First-principles data

Within r2SCAN+D4, CsInO₂ [No. 166] (remark: without LO-TO splitting) is found to have a highest-frequency Γ mode without LO–TO splitting of 466 1/cm.
LaY3P4 [Pm-3m] was studied in PET-OMAD-S (machine-learned potential), where its atomic volume equals 23.4 Å³/atom.
Within PET-OMat-S (machine-learned potential), Ga3AlP2Sb2 [P3m1] is found to have a frequency of the lowest Γ-point optical mode (negative values denote imaginary frequencies) of 36.53 1/cm.
Within GGA-PBEsol, In₃As₂Sb [No. 31] is found to have a θD from elastic constants of 220.6 K.
Within PBEsol+U, Pb₃ZnS₃Te [No. 160] is found to have a directional harmonic mean hole mass ⟨1/mh*⟩⁻¹ of 0.390 m0.
Within WC, CaMg₂Sb₂ [No. 164] (+3% biaxial strain in the (0001) plane) is found to have a calculated band gap of 0.41 eV.
wolframite InTaO₄ (+6.75% shear strain between [100] and [010]) was studied in MS0, where its strain energy equals 11.94 meV/atom and its shear stress component equals 4.752 GPa.
Within PET-OMat-S (machine-learned potential), LaScGa₂ [No. 123] is found to have an arithmetic mean of the Voigt and Reuss shear moduli of 22.33 GPa, a VRH Young's modulus of 59.82 GPa, an elastic stiffness constant C11 of 67.52 GPa, an elastic stiffness constant C12 of 62.40 GPa, an elastic stiffness constant C13 of 51.50 GPa and an elastic stiffness constant C33 of 96.62 GPa.
CaMg2P2 [P-3m1] was studied in GGA-PBEsol (remark: without LO-TO splitting), where its highest-frequency Γ mode without LO–TO splitting equals 327 1/cm.
Al₃BN₂Sb₂ [No. 156] was studied in r2SCAN+SOC, where its density of states within about 0.2 eV of the Fermi energy equals 0.169 states/eV per atom.
Within r2SCAN+D3(BJ)-ATM, Hf3SnO8 [I-42m] (+1.2% biaxial strain in the (001) plane) is found to have a calculated band gap of 4.33 eV.
Within CHGNet 0.3.0 (machine-learned potential), SnS2 [Fd-3m] (-2.4% uniaxial strain along [001]) is found to have a frequency of the lowest Γ-point optical mode (negative values denote imaginary frequencies) of 57.51 1/cm.
Within M06-SX, Pb₂ZnO₂I₂ [No. 12] is found to have a calculated band gap of 3.36 eV.
Within GGA-PBEsol, TiHfV₂N₄ [No. 156] is found to have an electron-phonon resistivity at 300 K of 61.3 μΩ-cm.
Within HSE06 hybrid DFT, ordered Sn₀.₅Ge₁.₅C [No. 156] (at 5 GPa) is found to have a density of states within about 0.2 eV of the Fermi energy of 0.124 states/eV per atom.
MgSnO3 [P21/m] was studied in DFT-LDA, where its calculated band gap equals 2.44 eV. Measurements on MgSnO3 (phase not stated) find an optical gap of 3.38 eV (film, direct allowed, spray-deposited from 1:1 Mg:Sn solution, annealed at 500 C, Tauc plot).